Q: What does PET-OMAD-S+D3(BJ) (machine-learned potential) give for Zn2NCl (R3m, no. 160)?
A: The formation energy per atom is -0.34 eV atom⁻¹.

Q: What does LAK give for wulfenite (PbMoO4)?
A: The formation energy per atom is -2.19 eV atom⁻¹.
Experimentally, it has a formation enthalpy of -1049 kJ/mol (tetragonal).

Q: What does r2SCAN+D3(BJ)-ATM+SOC give for a sheet of InGaSeTe (Cm) (1 layer) (remark: doubtful: it includes the strain energy of another functional's geometry)?
A: The formation energy per atom is -0.46 eV atom⁻¹.

Q: What does SevenNet-0 (machine-learned potential) give for Ga4Se2STe3 (Cm, no. 8) (remark: doubtful: it includes the strain energy of another functional's geometry)?
A: The formation energy per atom is -0.25 eV atom⁻¹.